Computed values

formula & symmetry & case & method & remark & result & experiment \\
\hline
cubic TiY3N & Pm-3m, No. 221 & - & SCAN & - & spin polarisation near the Fermi level 18.51 % & - \\
orthorhombic HfTiO4 (hafnium titanate) & Pmmn, No. 59 & - & r2SCAN & - & electron effective mass 1.04 electron masses & - \\
cubic SnS2 (stannic sulfide) & Fd-3m, No. 227 & - & r2SCAN & - & electron effective mass 0.42 electron masses & - \\
monoclinic C11H7N & P21, No. 4 & (001)-plane biaxial strain: +0.75% & r²SCAN+D3(BJ) & - & longest distance from H to its first shell of neighbours 1.085 Å & - \\
calcite-type indium(III) borate & - & - & GLLB-SC & - & electron effective mass 0.46 electron masses & - \\
tetragonal NiVBaP2 & I-4m2, No. 119 & (001)-plane biaxial strain: -1% & PBEsol+DMFT & - & largest lasting moment of a d shell in the paramagnet 0.741 μB; largest instantaneous moment of a d shell 1.978 μB; mass enhancement of the quasiparticles 1.664 & - \\
tetragonal Mn2BaGe2 & I4/mmm, No. 139 & (001)-plane biaxial strain: +2% & PBEsol & - & energy relative to the unstrained cell 4.653 meV/atom; mean in-plane stress, positive in tension 1.896 GPa & - \\
monoclinic Sr2PbO4 (strontium orthoplumbate) & P21/c, No. 14 & - & vdW-DF3-opt1 & doubtful & hole mass (harmonic mean over directions) 2.800 m_e & - \\
ZrTaNi2Si4 & P4mm & - & r2SCAN & - & formation energy -0.59 eV per atom & - \\
PbMg2S3 & P3m1 & - & vdW-DF & - & calculated smallest direct gap 1.779 eV & - \\
BaAlAsPO8 & P3m1 & +5.4% shear strain between [1-100] and [0001] & MVS & - & calculated band gap 0.00 eV & - \\
hexagonal Ga2V & P6222, No. 180 & - & LDA & - & calculated band gap 0.00 eV & - \\
cubic Cu7Rh & Fm-3m, No. 225 & - & RPA@r²SCAN & doubtful: it includes the strain energy of another functional's geometry & formation energy 0.01 eV per atom & - \\
tetragonal triuranium silicide & - & (100)-plane biaxial strain: +2.4% & r2SCAN & - & density of states within about 0.2 eV of the Fermi level 1.950 states/eV per atom; energy relative to the unstrained cell 20.20 meV/atom; mean in-plane stress, positive in tension 6.828 GPa & - \\
rock-salt SrO & Fm-3m & +2% biaxial strain in the (110) plane & TASK & doubtful & electron effective mass 0.54 electron masses & unstrained SrO (Fm-3m): electron mass 0.77 m_e (polaron, Hall mobility) \\
monoclinic Pt2Zr2Te3Se5 & Pm, No. 6 & - & r²SCAN+rVV10 & - & volume 25.6 Å³ per atom & - \\